{"formula": "C5H11Cl2NO2PtS", "sg": "P1", "xc": "r2SCAN+rVV10", "me* (DOS) [m₀]": 11, "Nc at 300 K [per cm³]": 9.6e+20, "splitting between the lowest and second-lowest conduction bands [eV]": 0.05, "hole mass [m₀]": 10, "mdh* [m₀]": 8.4, "valence band effective density of states Nv at 300 K [per cm³]": 6.1e+20}
{"formula": "FePCl8", "sg": "Pbcm", "xc": "r2SCAN+U+rVV10", "valence-band separation Ev1 − Ev2 within the VBM spin channel [eV]": 0.00}